Simulation summary

reaction of H$_{2}$O with Ge(OH)$_{2}$(SiH$_{3}$)$_{2}$ in water to give Ge(OH)$_{3}$(SiH$_{3}$) and SiH$_{4}$, 1 M in pure H2O, no dissociation, no explicit solvent waters / LC-ωPBE-D3(BJ)/SMD//B3LYP-D4 (remark: checked against only a few measurements) / free energy of reaction ΔG$_{r}$ (T = 25 °C) -33.3 kJ mol⁻¹
organosilicate glass (SiCOH) with one methyl group to each Si (modelled as Si22C22O33H66), reaction Si-O + H2 → Si-H + H-O of one molecule with one Si-O bond, at one 1.63 Å bond picked for a low product, with the attacked Si bonded to 3 O and 1 C, and the leaving O to 2 Si at an angle of 135° to the bond / r2SCAN+rVV10 (remark: the glass is a bond-switching model) / ΔZPE of the pre-reaction complex (vs. free molecule + bare glass) 0.11 eV / zero-point energy correction to the transition-state energy relative to the free gas and the empty glass 0.12 eV / zero-point energy correction to the reaction energy (relative to the free gas and the empty glass) 0.24 eV
Si(100)-(2×1), with one Cl on each dimer atom, C atom (in C4H12N2Sn; bonded to 3 H and N; one of 4 alike) of reacted Sn(NMe2)4 (split into C4H12Cl2N2Sn (with Cl2 from the slab, with no bond to the surface) and 2 × C2H6N (on Si)), coverage 0.85 per nm² / r2SCAN ΔSCF on r2SCAN+rVV10 geometries (remark: its lab check passed, but had no case like this; other products may be lower) / C 1s BE (vs. E$_{vac}$ of the adsorbate-free surface, one-point calibration to experiment) 290.93 eV
CdI2-type TiTe$_{2}$, structure optimized with r2SCAN / r2SCAN + Boltzmann transport with a constant mean free path (remark: this method missed its lab check; without dispersion, so weakly bound layers or chains may lie too far apart; the lattice has imaginary phonons at 295 K in one or more functionals; the mean Hall coefficient's sign depends on the scattering that is assumed; so anisotropic that a polycrystal's value can lie far from the mean) / normal Hall coefficient at 295 K (low field along a, negative for n-type conduction) -39.5 ×10⁻¹⁰ m³/C / weak-field ordinary Hall constant at 295 K for a c-axis field (positive if hole-like) 1.33 ×10⁻¹⁰ m³/C / direction-averaged ordinary low-field Hall coefficient R$_{H}$ at 295 K (negative for electrons) -25.9 ×10⁻¹⁰ m³/C
gas-phase reaction InH2(NCO) → InH2 + NCO / a collision-limit estimate on CCSD(T)//PBE0-D3(BJ) (remark: not checked against measurements) / log10(k∞,max/s⁻¹) at 200 °C -26.3 / log10(k∞,max/s⁻¹) at 300 °C -18.7 / log10(k∞,max/s⁻¹) at 400 °C -13.3
Ne + Rh system (two neutral atoms in free space), lowest electronic state found, classical scattering, repulsive part of the potential, Rh projectile on a stationary Ne target, lab-frame energy / scalar-relativistic r2SCAN (remark: not checked against measurements) / nuclear contribution to the stopping cross section at 610 eV 527 eV Å² / nuclear contribution to the stopping cross section at 1830 eV 922 eV Å² / nuclear contribution to the stopping cross section at 6099 eV 1550 eV Å² / nuclear contribution to the stopping cross section at 18298 eV 2190 eV Å²
gas-phase DI channel e⁻ + CdF$_{2}$ → 2e⁻ + CdF⁺ + F / CCSD(T)//ωB97X-D3(BJ) (remark: not checked against measurements) / thermochemical onset at 0 K 13.46 eV
Y + Pt system (two neutral atoms in free space), collision: head-on, energy: CM frame, electronic state: lowest found / scalar-relativistic r2SCAN (remark: not checked against measurements) / closest-approach distance at 300 eV 0.953 Å / closest-approach distance at 1000 eV 0.716 Å / closest-approach distance at 3000 eV 0.524 Å
gas-phase reaction MoOCl3 → MoCl3 + O / ωB97M(2)//PBE0-D3(BJ) (remark: not checked against measurements) / molar reaction enthalpy at 298 K 612.1 kJ mol⁻¹
AuAl2 in Fm-3m, F migration by the interstitial mechanism, under 1 bar each of HF and H2, as if the solution stayed dilute and no compound formed / r2SCAN+rVV10 + harmonic transition-state theory on rescaled r2SCAN geometries and vibrations (remark: not checked against measurements; the barrier differs much at the rougher settings that chose the path; in at least one functional the barrier is too small to resolve) / log10 permeability in atoms/(m·s) at 100 °C 6.3 / log10 permeability in atoms/(m·s) at 400 °C 11.7 / log10 permeability in atoms/(m·s) at 800 °C 14.3
C2H5 adsorbed on Si-terminated NiSi2(111) / rev-vdW-DF2 (remark: this method missed its lab check) / formation energy with CH$_{4}$(g) and H$_{2}$(g) as reference states 0.37 eV
brookite-type TiO$_{2}$ in which tin replaces 1 of the titanium atoms in 16 formula units, stress-free P1 structure / HSE06 on r2SCAN+rVV10 geometries (remark: not checked against measurements; the brookite cell's phonons weren't tested) / calculated electronic band gap 3.98 eV
gas-phase dissociative ionization e⁻ + RuCpH(CO)2 → RuCpH(CO)⁺ + CO + 2 e⁻ / PBE0-D3(BJ)//ωB97X-D3(BJ) (remark: not checked against measurements) / thermochemical onset at 0 K 9.85 eV
aqueous conversion of [Fe(C3H4N2)(OH)(H2O)4]⁺ (octahedral, quintet, ligand bound by 1 ring N, protonated at ring N) to [Fe(C3H4N2)(OH)(H2O)2]⁺ (tetrahedral, quintet, ligand bound by 1 ring N, protonated at ring N), balanced by liquid water; ligand, in any protonation state: pyrazole / r2SCAN-D4/SMD//B3LYP-D4 with no outer waters (remark: not checked against measurements) / standard ΔG at 25 °C 16.9 kJ mol⁻¹
oxygen vacancy near the GeO$_{2}$/Ge(001) interface, 4.9 Å from interface 2 in a-GeO$_{2}$, coordinated by 2 Ge / HISS (remark: one site in one model; one charge is only metastable; not converged with the cell's size; the same calculation in HSE06 missed its lab check) / Fermi energy relative to the Ge VBM at which charge states +2 and +1 are equally stable -0.04 eV
hydrogenated a-SiCN containing 21 atom % H (Si$_{46}$N$_{32}$C$_{26}$H$_{28}$ supercell), reaction Si-N + H2O → Si-OH + H-N of one molecule with one Si-N bond, at one 1.79 Å bond picked for a low transition state and for a low product, with the attacked Si bonded to 1 H and 3 N, and the leaving N to 3 Si at angles of 89° and 120° to the bond / PBE0-D3(BJ) on r2SCAN+rVV10 geometries (remark: the glass is a bond-switching model; this glass's gap and easiest reactions may be those of defects; the highest of 2 saddles) / calculated HOMO–LUMO gap of the transition-state cell at Γ 3.07 eV
clean Cu(111) single-crystal surface, ordered monolayer of the alcohol C12H26O (R-OH → RO* + ½ H2, R = dodecyl), grafting density 4.55 molecules/nm², 1 per simulation cell / rev-vdW-DF2 (remark: this kind of calculation missed its lab check; such changes were mostly too negative) / work function change upon coating -1.64 eV
low-density amorphous InGaZnO$_{4}$ (5.24 g/cm³), O atom (bonded to 1 In and 2 Ga; 2.94 Å from the defect) at an O vacancy holding one H (charge +1; as H on metal; the missing O was bonded to 2 Ga and 1 Zn; nearest metals Ga at 1.7 Å, Ga at 1.8 Å, Zn at 3.4 Å, Ga at 3.9 Å and In at 3.9 Å) / HSE06 on r2SCAN geometries (remark: such values missed their lab check; a learned potential made the glass) / C_Q (e²qQ/h) of ¹⁷O 5.11 MHz
Ti-doped Pbcn HfO$_{2}$ (6.25 cat.% Ti), ε$_{xx}$ = ε$_{yy}$ = +2% referred to the polar phase's (111) plane, this phase's own lowest-energy orientation, one SQS realization, Hf$_{30}$Ti$_{2}$O$_{64}$ / DFT (LDA) (remark: not checked against measurements) / energy referenced to the polar Pca21 film 74.6 meV per formula unit
H out-diffusion at the Ni/Si-terminated NiSi(111) surface, axes b < a < c, the most weakly bound atom of an adsorbed layer of 10.4 H atoms/nm² (8 per cell), with the others left on the surface, from its most stable site 2.15 to 4.3 Å deep to that up to 2.15 Å deep, no tunneling / r2SCAN+rVV10 + harmonic transition-state theory on rescaled rev-vdW-DF2 geometries and vibrations (remark: not checked against measurements) / log₁₀ k (T = 200 °C, k in s⁻¹) 8.7 / log₁₀ k (T = 300 °C, k in s⁻¹) 9.5 / log₁₀ k (T = 400 °C, k in s⁻¹) 10.0
the gas-phase dissociation CF2=CH⁻ → CF2⁻ + CH, parent molecule: 2,2-difluorovinyl radical / ωB97M-V//ωB97X-D3(BJ) (remark: not checked against measurements) / dissociation energy D_0 6.61 eV
AlN(10-10), with one NH2 on each top Al and one H on each top N, after replacing 1.1 NH2 per nm² by Cl, reaction NH2(surface) + HCl(g) → Cl(surface) + NH3(g), 0.93 nm² surface cell / RPA@PBEsol//r2SCAN+rVV10 (remark: not checked against measurements) / mean ΔE$_{rxn}$ from zero up to this coverage -1.02 eV
a parallel bilayer of MoS2 in AbA BcB stacking, under a vertical pressure of 8 GPa, sites lettered from the bottom, anions in capitals / HSE06 on r2SCAN+rVV10 geometries (remark: not checked against measurements) / vacuum-aligned VBM at Γ (upper-side vacuum) -5.508 eV / layer-projected weight of the valence band maximum (VBM) on layer 1 from the bottom 46 % / layer-projected weight of the valence band maximum (VBM) on layer 2 from the bottom 55 % / K-point conduction-band minimum (CBM) measured from the upper-surface vacuum level -4.442 eV / share of the CBM partial charge density in layer 1 from the bottom 100 % / share of the CBM partial charge density in layer 2 from the bottom 0.00 %
amorphous HfO$_{2}$ with 6.7 OH/nm², reaction O-[C4H12NSi]* + HfCp2Me2 → O-Hf(C5H5)2Me* + [C4H12NSi]Me (HfCp2Me2 = bis(cyclopentadienyl)dimethylhafnium) at a full inhibitor layer of bis(dimethylamino)dimethylsilane (bound by SiMe2(NMe2)2 + H* → SiC4H12N* + C2H7N; 1.7 per nm²), less one molecule per cell,, at a gas pressure of 10 Pa, in a 1.19 nm² simulation cell / transition-state theory on r2SCAN+rVV10 (remark: not checked against measurements; an unconfirmed saddle; one patch of a glass that a learned potential made; other bonds change too; with estimated vibrations) / base-10 logarithm of the per-site net rate in s⁻¹ at 150 °C, assuming no competing reactions -22.8 / base-10 logarithm of the per-site net rate in s⁻¹ at 250 °C, assuming no competing reactions -19.0 / base-10 logarithm of the per-site net rate in s⁻¹ at 350 °C, assuming no competing reactions -16.4